DFT results

C7 Si6 Sn1 in R3m, +2% biaxial strain in the (11-20) plane, other dimensions held; DFT-PBE; m_e* 0.43 mₑ
Bi2 Ga1 In1 in R-3m; vdW-DF-cx; formation energy 0.06 eV atom⁻¹
O8 Ru1 Ti1 W2 in P2/m; DFT-PBE; average DOS within approximately ±0.4 eV of the Fermi level 0.450 states/eV per atom
C1 N1 Nb1 Zr1 in R3m, +3% uniaxial strain along [11-20]; DFT-PBEsol; mean transverse strain ε_trans -0.750 %